First-principles data

r²SCAN gives substitutional Se adjacent to substitutional Se in diamond cubic Si (net spin 1 μB at charge +1 and 0 μB at charge 0) (remark: depends on the cell's size; such barriers missed their lab check, and real ones can be far lower) a Marcus capture barrier (electron capture at charge +1) of 0.22 eV.
HSE gives S on O's site in monoclinic HfO2 (space group P21/c) (on the O site with 3 Hf neighbours at a mean 2.08 Å, net spin 1 μB at charge +3 and 0 μB at charge +2) (remark: it has rearranged away from the named sites; one charge is never the lowest (negative U); such barriers missed their lab check, and real ones can be far lower) a Marcus capture barrier (electron capture at charge +3) of 2.32 eV.